DFT results

Q: What does r²SCAN give for LuPd3B (Pm-3m)?
A: The ΔEf is -0.63 eV per atom.

Task: estimate the PBEsol result for Na2AlO2 (R-3m) (wavelength: 633, thickness: 10).
Answer: ΔR between polarizations at 633 nm 75 points